| Compound | Case | Functional | Theoretical band gap (at the transition state) [eV] |
|---|---|---|---|
| HfO₂:Sn (Pca2₁, Sn on 3.12% of cation sites) | zero stress, single Hf₃₁SnO₆₄ SQS, homogeneous polarization switching via Pbcm, O ions crossing the cation planes | HSE06 on r2SCAN+rVV10 geometries | 5.55 |